Simulation summary

| crystal | symmetry | case | functional | remark | result |
|---|---|---|---|---|---|
| HfCuZn (10-10) | P-62m | 5.8 Å film | HSE12 | doubtful: it includes the strain energy of another functional's geometry | surface energy σ 2.27 J/m2 |
| MoCu5 | P4/mmm | Au substituting for Cu (Au(Cu)) (site 2 of 3), 1 in 45 | DFT-r2SCAN | - | ΔE_sub -0.01 eV |
| Sc4Cu2ZnAl | R-3m | - | DFT-r2SCAN | - | D(E) averaged from about 0.2 eV below to about 0.2 eV above E_F 0.700 states/eV per atom |
| Co2Ge (dicobalt germanide) | - | (100) surface slab, about 7 Å thick | HISS | - | calculated band gap E_g 0.00 eV |